{"formula": "LaAlO3 glass", "case": "reaction Al-O + NH3 → Al-NH2 + H-O of one molecule with one Al-O bond, at one 1.78 Å bond picked for a low transition state and for a low product, with the attacked Al bonded to 4 O, and the leaving O to 3 Al and 1 La at angles of 91°, 92° and 175° to the bond", "xc": "r²SCAN+rVV10", "remark": "not checked against measurements; a learned potential made the glass; the search is unsure in glasses with a metal", "energy of the molecule beside the bond before it reacts (relative to the free gas and the empty glass) [eV]": -0.92}
{"formula": "surface step Ir(acac)(CO)2* → Ir(CO)2* + acac* on the iridium (111) surface predosed with 5.0 O per nm²", "case": "1.61 nm² cell, acac: acetylacetonate", "xc": "optB88-vdW//rev-vdW-DF2", "remark": "the same calculation in rev-vdW-DF2 missed its lab check on clean surfaces' barriers; only an estimate, as no saddle converged", "activation barrier from the adsorbed reactant [eV]": 1.04, "energy of the transition state relative to the gas-phase reactant [eV]": -1.49, "energy of the transition state less that on the clean surface, both relative to the gas [eV]": 0.29}
{"formula": "freestanding ZrO2 membrane with (010) faces and 6 cation layers, derived from the polar oIII polymorph (Pca2_1)", "case": "polar axis along c, 2 O per surface replaced by 2 F each, per 27 Å² cell", "xc": "PBEsol on r²SCAN+rVV10 geometries", "remark": "not checked against measurements; the bare film is only metastable; it may have no barrier to the lower form; only metastable", "energy change from the bare film (per O replaced by 2 F, taking up HF and giving off H2O, negative if favorable) [eV]": -2.216}
{"formula": "gaseous Te(NMe2)", "case": "name: (dimethylamido)tellurium", "xc": "G0W0@ωB97X-D3(BJ)//ωB97X-D3(BJ)", "remark": "not checked against measurements", "binding energy of occupied level 13 (counted from the highest, with levels of like energy grouped) [eV]": 18.2, "binding energy of occupied level 14 (counted from the highest, with levels of like energy grouped) [eV]": 18.7, "binding energy of occupied level 15 (counted from the highest, with levels of like energy grouped) [eV]": 21.1, "binding energy of occupied level 16 (counted from the highest, with levels of like energy grouped) [eV]": 23.4, "binding energy of occupied level 17 (counted from the highest, with levels of like energy grouped) [eV]": 28.2}